Compound & Case & Theory & Shortest C-Mo distance [Å] & Bader charge of the C solute [e] & Voronoi volume of the C solute [Å³] \\
\hline
interstitial C at the asymmetric 33.6° grain boundary (-2 -13 5)/(-3 -3 2) (Σ33) in bcc Mo & site ranked 32 of 76 from the most stable by a learned potential, 0.72 solute atoms per nm² & DFT (r2SCAN) & 2.05 & -1.52 & 10.2 \\